DFT results

At the DFT (LDA) level, La3Sc (Pm-3m) (remark: doubtful) shows a mixing energy relative to La and Sc in the Fm-3m structure of 18.75 meV atom⁻¹.